DFT results

Within r2SCAN+rVV10, a free-standing (111) film of 5 cation layers cut from polar orthorhombic (Pca21) HfO2 (polar axis c, with 1 HCl taken up on each face per 45 Å² cell) (remark: not checked against measurements) is found to have a cation interlayer relaxation Δd_1,2 vs. bulk (counted from the P+ surface) of 0.7 %.